First-principles data

Formula	Space group	Case	Method	Remark	Total spin magnetic moment of the cell [μB]	Largest atomic spin magnetic moment [μB]
monoclinic HfGe3O8	P2/m	Ag substitutional on Ge (Ag_Ge) (site 2 of 2), 1 in 12	r²SCAN+D3(BJ)	-	1	0.360
tetragonal Cs2MoOBr5	I4mm	S substitutional on O (S_O), 1 in 4	AM05	-	3.999	0.905
orthorhombic MnSbS2Cl	Pnma	Se substitutional on S (Se_S) (5-fold site), 1 in 16	LDA	not the ground state	40	4.712
tetragonal Rb2MnBr4	I4/mmm	Se substitutional on Br (Se_Br) (next to 1 Mn), 1 in 16	PBEsol	-	1	4.343
orthorhombic Na2UTeO7	Ama2	Pb substitutional on Na (Pb_Na) (8-fold site), 1 in 8	LDA+U	doubtful: the moment doesn't fit the electron count, so bands are partly filled on this k-mesh	0.701	0.125
tetragonal MgC2 (magnesium dicarbide)	P4_2/mnm	Ti substitutional on Mg (Ti_Mg), 1 in 16	r2SCAN	-	2	1.135
YAlO3	Pnma	Ta substituting for Y, 1 in 8	optB88-vdW	-	2	1.439
scheelite-type scandium orthovanadate	-	Te substitutional on vanadium (Te_V), 1 in 4	optB88-vdW	-	1	0.410
tetragonal KAlSiO4	I-4	neutral Al vacancy defect (Vac_Al), 28-atom cell	PBEsol	-	3	0.464
rhombohedral Al7P5As2	R3m	neutral Al vacancy defect (Vac_Al) (site 5 of 7), 56-atom cell	vdW-DF-cx	doubtful: the moment doesn't fit the electron count, so bands are partly filled on this k-mesh	1.204	0.242
tetragonal BeCdGeO4	I-4	Bi substitutional on Ge (Bi_Ge), 1 in 5	optPBE-vdW	-	0.925	0.149
monoclinic CrHfCN	Cm	Mn substitutional on Cr (Mn_Cr), 1 in 8	HSE06	doubtful	0.000	3.374